Computed values

trigonal Mg3S2Te (P-3m1, no. 164), uniaxial strain ε = -1% along [11-20] | HSE06 | lattice parameter along the a axis: 3.845 angstrom | unit-cell edge length c: 18.92 angstrom | volumetric mass density: 3.652 g/cm^3 | mean NN distance: 2.695 angstrom | minimum distance from Mg to its nearest neighbors: 2.642 angstrom | longest Mg bond length in the first coordination shell: 2.866 angstrom
monoclinic In4O8Si (C2/m, no. 12) | r2SCAN | E_f: -1.92 eV per atom
tetragonal Au2CuZrTe4 (gold copper zirconium telluride) (I-42m, no. 121) | PET-MAD-S 1.6 (machine-learned potential) | lowest zone-centre optic mode frequency (negative when imaginary): 20.47 cm⁻¹
cubic VRu2Zn intermetallic (Fm-3m, no. 225) | r2SCAN | elastic tensor component C44: 124.8 GPa | Poisson's ratio (Hill): 0.328 | polycrystalline longitudinal sound velocity: 6.158 km s⁻¹ | transverse sound velocity vt of the polycrystalline aggregate: 3.117 km s⁻¹ | Debye temperature from elastic constants: 439.7 K
rhombohedral AsFe2I (R3m, no. 160), under 4.5 GPa pressure | rev-vdW-DF2 | calculated energy gap: 0.00 eV
hexagonal Ta6FeBi2 intermetallic (P-62m, no. 189) | MACE-MPA-0 (machine-learned potential) | bulk modulus B: 176 GPa
In2B2As3Sb (Fmm2), at 0.5 GPa | r2SCAN | longest B bond length in the first coordination shell: 2.367 angstrom | volume strain εV: -0.667 %
monoclinic TlZn2I5 (thallium zinc iodide) (C2, no. 5) | PBEsol (remark: without LO-TO splitting) | highest-frequency Γ mode without LO–TO splitting: 201 cm⁻¹
FeBiO (R-3m) | AM05 | net magnetic moment μ: 1.28 μB per atom
GeBiSbSe4, sheet | MS2 | calculated energy gap: 0.16 eV
orthorhombic SrCaBeP2 (strontium calcium beryllium phosphide) (Cmc2_1, no. 36) | r2SCAN | calculated minimum direct band gap: 1.368 eV
HgZnSSe (P2/m) | PET-OMat-S (machine-learned potential) (remark: without LO-TO splitting) | highest-frequency Γ mode without LO–TO splitting: 229 cm⁻¹
monoclinic CrAu5 intermetallic (C2/m, no. 12) | r2SCAN | mean atomic volume: 17.2 Å^3/atom
tetragonal CoFeAl intermetallic (I4mm, no. 107) | r2SCAN | net magnetic moment μ: 1.26 μB per atom
Pb6Mg2TeSSe6 (I4mm) | PBEsol | mean atomic volume: 27.0 Å^3/atom
YSi2 (P6/mmm) | rSCAN | electronic DOS in a window of about ±0.2 eV centered on the Fermi energy: 0.544 states/eV per atom | average vF: 7.542 10⁵ m/s
trigonal SSeSnZn (P3m1, no. 156) | LAK | calculated minimum direct band gap: 1.691 eV
monoclinic CdHg4PbSe2Te4 (C2, no. 5) | HSE06 (remark: doubtful) | electron band mass: 0.57 m_e
hexagonal Ag3AlB8 (silver aluminum boride) (P6/mmm, no. 191) | PET-MAD-S 1.6 (machine-learned potential) | lowest zone-centre optic mode frequency (negative when imaginary): -72.34 cm⁻¹
ZnSnO3 (R32) | PBEsol+D3(BJ) | E_f: -1.65 eV per atom
monoclinic Ni2Ti3O8 (nickel titanium oxide) (C2/m, no. 12) | HSE06 | calculated energy gap: 3.07 eV
trigonal Cd3PbSSe3 (P3m1, no. 156) | HSE06 | mean atomic volume: 30.4 Å^3/atom
monoclinic GeMg2O4 (C2/m, no. 12) | r2SCAN | calculated energy gap: 3.76 eV [measured: GeMg2O4 (spinel, Fd-3m): optical gap = 5.1 eV (film, spectroscopic ellipsometry)]
monoclinic Pd2SnS6 (palladium tin sulfide) (C2/m, no. 12), at the lattice parameters of Pd2GeS6 | LDA | electron band mass: 0.61 m_e